Simulation summary

Calculations on Ni4Ge3Si (space group P2_1/m) with r²SCAN yield a second-order elastic constant C46 of 1.6 GPa.
Calculations on KBa2UO5 (space group Immm) with r2SCAN+U yield a shortest U–O bond length of 2.15 Å, a shortest Ba–O bond length of 2.58 Å and a shortest K–O bond length of 3.26 Å.
Calculations on CrMnGaN (space group P-3m1) with r²SCAN yield an E_f of -0.43 eV atom⁻¹.
With r2SCAN+U shifted to the HSE06 gap, we obtain for Ba2NdMoO6 (space group C2/m) a RI at 589 nm (vibration direction 25° from a) of 2.26, an index of refraction at 589 nm along a principal axis tilted 20° from b of 2.27 and a refractive index (589 nm, 50° from c) of 2.32.
Calculations on CuAl2(SeO3)4 (space group P21/c) with r2SCAN+rVV10 yield a shortest Se–O bond length of 1.67 Å, a shortest Al–O bond length of 1.84 Å and a shortest Cu–O bond length of 1.90 Å.
With r²SCAN, we obtain for Sn5Sb (space group P6/mmm) an intensity reflection coefficient at 450 nm of 87 %, an intensity reflection coefficient at 550 nm of 84 %, an intensity reflection coefficient at 633 nm of 77 % and an intensity reflection coefficient at 650 nm of 78 %.
With r²SCAN, we obtain for BaNiPu2S4 (space group Cmcm) a Ba 5d projected DOS at the Fermi level (states/eV per Ba atom) of 0.021, a Ni 3d projected DOS at the Fermi level (states/eV per Ni atom) of 0.097, a Pu 6d projected DOS at the Fermi level (states/eV per Pu atom) of 0.033, a Pu 5f projected DOS at the Fermi level (states/eV per Pu atom) of 0.33 and a S 3p projected DOS at the Fermi level (states/eV per S atom) of 0.012.
With r²SCAN, we obtain for YMgSi2 (space group I41/amd) an average Bader charge of Y of 1.63 e, an average Bader charge of Mg of 1.43 e and an average Bader charge of Si of -1.53 e.
Calculations on CeAc2UO8 (space group P2/m) with HSE yield a calculated bandgap energy of 3.09 eV.
Calculations on Sr3O2I2 (space group C2/m) with r2SCAN+rVV10 yield an electric field gradient (EFG) V_zz at oxygen nuclei of -1.45 ×10²¹ V/m², an EFG asymmetry (O) of 0.15, an O quadrupolar coupling magnitude of 0.896 MHz, a highest nuclear quadrupole resonance frequency of oxygen of 0.268 MHz, an electric field gradient (EFG) V_zz at iodine nuclei of 7.83 ×10²¹ V/m² and an EFG asymmetry (I) of 0.27.
Calculations on Na2Mn(SO4)2 (space group C2/c) with r2SCAN+U yield a convex hull distance ΔE_hull of 1 meV atom⁻¹ and a density of 3.07 g/cm^3.
Calculations on ZrNbSn (space group I4/mmm) with r²SCAN yield an interband imaginary permittivity ε″ at 0.5 eV of 46, an interband imaginary permittivity ε″ at 0.75 eV of 42, an interband imaginary permittivity ε″ at 1 eV of 30, an interband imaginary permittivity ε″ at 1.25 eV of 26, an interband imaginary permittivity ε″ at 1.5 eV of 26 and an interband imaginary permittivity ε″ at 2 eV of 22.
With r²SCAN, we obtain for La4YSn3 (space group I4/mcm) a hydrostatic bulk modulus of 47.3 GPa.
With r²SCAN, we obtain for Hf2TiAgN (space group P4/mmm) a real part of the dielectric function at 633 nm of 4.0 and an ε_2 at 633 nm of 19.
With r2SCAN+rVV10 shifted to the HSE06 gap, we obtain for C19H16N4S (space group P-1) a calculated energy difference ΔE (absorption onset minus band gap) of 0.01 eV, a direct absorption onset at α = 10 μm⁻¹ of 2.32 eV, a linear absorption coefficient (direct transitions, 589 nm) of 0.00 per μm and an ideal solar cell efficiency η (thickness L = 0.5 μm, direct absorption) of 15.3 %.
Calculations on Mo6AlSi (space group Pm-3) with r²SCAN yield an incompressibility of 250 GPa.